According to r²SCAN, BaGeIrO6 in P-31c (remark: the magnetic order is undecided) has a total magnetic moment per atom of 0.0 Bohr magnetons per atom.
At the r²SCAN+rVV10 level, monoclinic AuAl2TiS5 in P2_1/m shows a calculated density of 4.48 g/cc, an energy above the convex hull of competing phases of 43 meV per atom and a cohesive energy (E_coh) of 4.67 eV atom⁻¹.
At the r²SCAN level, the (0001) surface of KBiScOsO6 in R3 (remark: may be polar) shows a γ_surf of 1.2 J/m^2.
According to r²SCAN+rVV10, triclinic Zr2WSe7 in P1 has a heat of formation of -1.1 eV atom⁻¹.
According to r²SCAN+U, monoclinic Ni3Sb2O8 in Cm has a bulk modulus B_0 of 56 GPa.
According to r²SCAN, monoclinic KGeSe3 in Cc has a computed lowest direct bandgap of 1.97 eV.
According to r²SCAN, monoclinic MnZrGeN3 in Pc has a calculated density of 6.00 g/cc, an energy above the convex hull of competing phases of 109 meV per atom, a cohesive energy (E_coh) of 5.37 eV atom⁻¹ and a density of states at the Fermi level of 0.11 per eV per atom.
According to r²SCAN+U+rVV10, orthorhombic LaFeSnO5 in Pna2_1 has a computed bandgap of 2.7 eV.
At the r²SCAN+U level, triclinic GdLuY2RuBr5 in P1 shows a heat of formation of -1.5 eV atom⁻¹.
At the r²SCAN level, tetragonal Ba3IrO5 in P4bm shows a calculated density of 6.90 g/cc, an energy above the convex hull of competing phases of -3 meV per atom and a cohesive energy (E_coh) of 5.34 eV atom⁻¹.
According to r²SCAN+rVV10, monoclinic Y2MoO7 in P2_1/c has a total magnetic moment per atom of 0.0 Bohr magnetons per atom.
At the r²SCAN+rVV10 level, tetragonal Cu3AlAs2 in P-4m2 shows a calculated density of 6.90 g/cc, an energy above the convex hull of competing phases of 207 meV per atom, a cohesive energy (E_coh) of 3.71 eV atom⁻¹ and a density of states at the Fermi level of 0.27 per eV per atom.